Computed values

| Formula | System | Functional | Remark | Isotropic part of the ⁸⁹Y hyperfine tensor [MHz] | ⁸⁹Y dipolar hyperfine coupling constant T (A∥ = A_iso + 2T) [MHz] |
|---|---|---|---|---|---|
| cubic yttrium oxide | Hf–Zr complex (HfY–ZrY), charge +1, spin 1/2, on the Y site with 6 O at a mean 2.28 Å and the Y site with 6 O at a mean 2.28 Å, about C1 symmetry, nucleus: Y with 6 O at 2.24 to 2.36 Å, 3.83 Å from the atom with the most spin | r2SCAN on HSE06 geometries | hardly checked against measurements for such a metal; the isotropic part lacks core polarization | -3.64 | -1.86 |